DFT results

Crystal  Symmetry  System  Theory  Remark  Result
rubidium molybdenum oxide RbMo₂O₄  C2/c  -  r²SCAN  -  shear modulus 41 GPa; Young's modulus 109 GPa
HfTi2N3  C2/m  -  r²SCAN  -  net moment 0.0 μB/atom
Ni₆IrZn₃Ga₂ intermetallic  Pmmm  (311) slab, spin polarization neglected  r²SCAN  -  surface energy 1.7 J/m2
In3SbSe3  Pm  -  HSE06  -  computed least direct gap 0.95 eV
K2SbAsF10  P1  -  HSE06  -  computed least direct gap 5.08 eV; computed band gap with spin-orbit coupling 5.00 eV
In₂SeS₂  Fddd  In-site Sn (Sn(In))  r2SCAN, against HSE06's band edges  -  defect's donor level, below the conduction-band bottom 0.21 eV; defect's acceptor level, above the valence-band top 0.92 eV; defect's deepest level, from the nearer band edge 0.21 eV
Sr₃SiO₅  P4/ncc  -  HSE06  -  computed band gap 5.6 eV
cesium tantalum gallium antimonide CsTa₈Ga₂Sb₄  P4/mmm  -  r²SCAN  -  bulk modulus 61 GPa
bismuth gallium fluoride BiGaF₈  C2/m  -  r2SCAN+rVV10  or more  hole mass in the heaviest direction 50 mₑ
NdBO3  Pnma  ion: Cu, by: interstitial, directions: 1  a search for hops corrected in HSE06 (with a learned potential, which alone relaxed some or all structures)  -  migration barrier for interstitial Cu along the easiest path, by HSE06 1.41 eV
Ni3InN  Pm-3m  (100) surface, slab: large  the study of adsorption in BEEF-vdW (on RPBE's structures)  -  spread of the adsorption energy of H over BEEF-vdW's ensemble 0.15 eV
CeBi₈Fe₇B₁₆O₄₈  P1̄  -  r2SCAN+U  -  density 5.88 g/cm³; states at Fermi level 0.135 per eV per atom